Compound; Symmetry; System; Functional; Remark; Calculated energy band gap [eV]; lab value
Li2BaAs2; I4/mmm; (100) surface, 9.0 Å film; TM; -; 0.37; -
LiNaTe; Pnma; -; GW (G0W0 from PBEsol); -; 3.53; -
CoPSe; P213; (001) surface, 5.5 Å film; HSE06; -; 0.59; -
TaMg₂N₃; Cmc2₁; (100) face, 15.2 Å thick film; HSE06; -; 3.83; -
Ag₅Au₆Ge; C2/m; (010) face, 4.3 Å thick film; HSE12s; -; 0.00; -
AlAu₂Ti; Fm3̄m; -; HSE06; -; 0.00; -
Ag₄Au₄Pd; I4/mmm; (001) face, 4.0 Å thick film; HSE06; -; 0.00; -
MoW₂Se₄Te₂; Cm; -; AK13; -; 1.26; -
Mg₄SiGeO₈; Pmc2₁; -; HSE06; -; 5.98; -
Cs2CaI4; I4/mmm; (100) surface, 12.1 Å film; PBEsol; -; 3.81; -
CrInCs₂I₆; Fm3̄m; (110) face, 8.3 Å thick film; HSE06; not the ground state; 1.86; -
Ni₃HfGe₂; P6₃/mmc; (101̄0) face, 3.5 Å thick film; HSE06; -; 0.00; -
InZrSc; -; film with its surfaces parallel to the (100) planes, approximately 8 Å thick, with Pb on the outermost In sites; HISS+SOC; -; 0.00; -
Al₃Ga₂Zr; C2/c; (001) face, 11.7 Å thick film; HSE12s; -; 0.00; -
RbBrF₂; R3̄m; (112̄0) face, 4.6 Å thick film; HSE06; -; 5.14; -
ZnTiO3; Cmc21; -; HISS; -; 4.86; ZnTiO3 (R-3): band gap = 3.1 eV